{"compound": "Zr2BCl2", "space_group": "R-3m", "method": "r2SCAN+rVV10", "mean Bader charge (Zr) [e]": 1.80, "mean Bader charge (B) [e]": -2.14, "mean Bader charge (Cl) [e]": -0.73}
{"compound": "Na2Si2O5", "space_group": "P21/c", "method": "r2SCAN", "bulk modulus [GPa]": 49}
{"compound": "Ca2Ag3Ga4Al", "space_group": "P-4m2", "method": "r2SCAN", "electrons per atom (filled shells, Ag 4d)": 9.7, "band centre from the Fermi level (filled shells, Ag 4d) [eV]": -5.41, "electrons per atom (filled shells, Ga 4s)": 1.3, "band centre from the Fermi level (filled shells, Ga 4s) [eV]": -6.30, "electrons per atom (filled shells, Ga 4p)": 2.6, "band centre from the Fermi level (filled shells, Ga 4p) [eV]": -2.65}
{"compound": "BaNiRhGe2", "space_group": "I-4m2", "method": "r2SCAN", "electrons per atom (filled shells, Ge 4s)": 1.6, "band centre from the Fermi level (filled shells, Ge 4s) [eV]": -8.96, "electrons per atom (filled shells, Ge 4p)": 3.2, "band centre from the Fermi level (filled shells, Ge 4p) [eV]": -3.16}
{"compound": "C7H15BF3N3O3S", "space_group": "P-1", "method": "r2SCAN+rVV10", "calculated band gap [eV]": 5.18}
{"compound": "Tl2SbF5", "space_group": "Cmcm", "method": "r2SCAN+rVV10", "electron mass (along a) [m_e]": 0.32, "electron mass (along c) [m_e]": 0.58, "electron mass (along b) [m_e]": 1.4}
{"compound": "BiTa3(PO4)6", "space_group": "R3", "method": "HSE06", "calculated least direct gap [eV]": 4.56, "calculated band gap with spin-orbit coupling [eV]": 4.45, "calculated least direct gap with spin-orbit coupling [eV]": 4.45}
{"compound": "Ta3Fe4Ga", "space_group": "R-3m", "method": "r2SCAN", "nearest neighbours (Ta–Fe) [Å]": 2.56, "nearest neighbours (Fe–Ga) [Å]": 2.62}
{"compound": "Ba2RuZnN", "space_group": "P4/mmm", "method": "r2SCAN+rVV10", "volume [Å³/atom]": 24.8}
{"compound": "Sc3Zn2Ga4", "space_group": "C2/m", "method": "r2SCAN", "electrons per atom (filled shells, Ga 4p)": 2.7, "band centre from the Fermi level (filled shells, Ga 4p) [eV]": -3.07}
{"compound": "ZrTaFeRu", "space_group": "P4mm", "method": "r2SCAN", "absorption of a small sphere in water (400 to 700 nm) [μm²/μm³]": 10, "absorption of a small sphere in water (700 to 1350 nm) [μm²/μm³]": 4.6}
{"compound": "PbCuPuS3", "space_group": "P21/m", "method": "r2SCAN", "electron density of states mass [m_e]": 3.8, "effective density of conduction states at 300 K [per cm³]": 1.9e+20, "distance to the next conduction band of its spin [eV]": 0.00, "distance to the conduction bottom of the other spin [eV]": 0.78, "hole mass [m_e]": 2.5, "hole density of states mass [m_e]": 2.1}
{"compound": "Li2ClF", "space_group": "P4/nmm", "method": "r2SCAN", "electrons per atom (filled shells, Cl 3p)": 5.7, "band centre from the valence band top (filled shells, Cl 3p) [eV]": -0.93, "electrons per atom (filled shells, F 2p)": 5.8, "band centre from the valence band top (filled shells, F 2p) [eV]": -3.36}
{"compound": "Na4CdPt3O8", "space_group": "C2/m", "method": "r2SCAN", "energy above hull [meV/atom]": 56, "cohesive energy [eV/atom]": 4.01, "density [g/cm³]": 7.80, "formation energy with spin-orbit coupling [eV/atom]": -1.193}
{"compound": "Sb2O2BrCl", "space_group": "P4mm", "method": "r2SCAN+rVV10", "distance to the next valence band [eV]": 0.14}
{"compound": "Sr2ScS3", "space_group": "P-3m1", "method": "r2SCAN", "remark": "metallic, and in good metals electrons carry most of the heat", "bulk over shear modulus": 1.51, "longitudinal sound speed [km/s]": 5.81, "transverse sound speed [km/s]": 3.44, "mean sound speed [km/s]": 3.81, "Debye temperature [K]": 396, "minimum lattice thermal conductivity [W/(m K)]": 0.86}
{"compound": "K3Hg4F12", "space_group": "Im-3", "method": "r2SCAN", "reflectance (450 nm) [%]": 4, "reflectance (550 nm) [%]": 4, "reflectance (633 nm) [%]": 2, "reflectance (650 nm) [%]": 2}
{"compound": "CaLaON", "space_group": "P4/mmm", "method": "HSE06", "calculated least direct gap [eV]": 1.39, "calculated band gap with spin-orbit coupling [eV]": 0.90, "calculated least direct gap with spin-orbit coupling [eV]": 1.21}
{"compound": "V2MoMn", "space_group": "Fm-3m", "method": "r2SCAN", "wavelength (dip in reflectance) [nm]": 530, "reflectance (dip in reflectance) [%]": 52}
{"compound": "CuTi4N3", "space_group": "P63/mmc", "method": "r2SCAN", "electrons per atom (filled shells, Cu 3d)": 9.7, "band centre from the Fermi level (filled shells, Cu 3d) [eV]": -3.09, "electrons per atom (filled shells, Ti 3d)": 2.6, "band centre from the Fermi level (filled shells, Ti 3d) [eV]": -3.20, "electrons per atom (filled shells, N 2p)": 4.2, "band centre from the Fermi level (filled shells, N 2p) [eV]": -5.58}
{"compound": "Cu8Au4Ga", "space_group": "Pmm2", "method": "r2SCAN", "interband ε2 (3 eV)": 8.5, "interband ε2 (5 eV)": 5.2}
{"compound": "YSc2Pd3", "space_group": "P4/mmm", "method": "r2SCAN", "shear modulus [GPa]": 37.0, "Young's modulus [GPa]": 100, "Poisson ratio": 0.35, "density [g/cm³]": 7.25, "hydrostatic bulk modulus [GPa]": 112, "universal anisotropy index": 0.02}
{"compound": "Y6Ge3S14", "space_group": "P3", "method": "r2SCAN", "hydrostatic bulk modulus [GPa]": 57.1}
{"compound": "YCu4ZnGa2", "space_group": "R-3m", "method": "r2SCAN", "states at the Fermi level per eV per atom of its element (Y 4d)": 0.91, "states at the Fermi level per eV per atom of its element (Cu 3d)": 0.11, "states at the Fermi level per eV per atom of its element (Zn 3d)": 0.010, "states at the Fermi level per eV per atom of its element (Ga 4s)": 0.037, "states at the Fermi level per eV per atom of its element (Ga 4p)": 0.52}
{"compound": "NiGaTe2", "space_group": "I-42d", "method": "r2SCAN+rVV10", "resistivity times mean free path along worst axis [×10⁻¹⁶ Ω m²]": 25.2, "spin polarisation of current [%]": 3}
{"compound": "Ca4IrSn", "space_group": "C2/c", "method": "r2SCAN", "mean Bader basin volume (Ca) [Å³]": 17.7, "mean Bader basin volume (Ir) [Å³]": 40.8, "mean Bader basin volume (Sn) [Å³]": 66.6}
{"compound": "Sr9Tl4H", "space_group": "I4/m", "method": "r2SCAN", "states at Fermi level with spin-orbit coupling [per eV per atom]": 0.90}
{"compound": "GaOF", "space_group": "Pmmn", "method": "r2SCAN+rVV10", "bulk over shear modulus": 1.45, "longitudinal sound speed [km/s]": 5.33, "transverse sound speed [km/s]": 3.19, "mean sound speed [km/s]": 3.53, "Debye temperature [K]": 478, "minimum lattice thermal conductivity [W/(m K)]": 1.3}
{"compound": "La3Ni2IrZn3", "space_group": "P-62m", "method": "r2SCAN", "mean Bader basin volume (La) [Å³]": 22.1, "mean Bader basin volume (Ni) [Å³]": 20.2, "mean Bader basin volume (Ir) [Å³]": 24.3, "mean Bader basin volume (Zn) [Å³]": 17.0}
{"compound": "V2Ru3Pd3", "space_group": "Pmmm", "method": "r2SCAN", "volume [Å³/atom]": 13.8}
{"compound": "LiCrV(P2O7)2", "space_group": "P1", "method": "r2SCAN+U shifted to the HSE06 gap", "onset of direct absorption at 1 per μm [eV]": 2.89, "calculated onset above band gap [eV]": 0.30, "onset of direct absorption at 10 per μm [eV]": 4.29, "direct absorption at 589 nm [per μm]": 0.00, "efficiency of an ideal solar cell 0.5 μm thick by direct absorption [%]": 6.0}
{"compound": "ZrPtZn", "space_group": "Pnma", "method": "r2SCAN", "absorption of a small sphere in water (400 to 700 nm) [μm²/μm³]": 17, "absorption of a small sphere in water (700 to 1350 nm) [μm²/μm³]": 4.4}